Computed values

| Compound | Space group | Method | Result |
|---|---|---|---|
| As2BaSi | I-42d, No. 122 | r²SCAN+rVV10 | average Bader charge of Ba 1.36 e; average Bader charge of Si 1.16 e; average Bader charge of As -1.26 e |
| K3LiU3S8 | R-3m | r²SCAN+rVV10 | average Bader charge of K 0.82 e; average Bader charge of Li 0.91 e; average Bader charge of U 2.10 e; average Bader charge of S -1.21 e |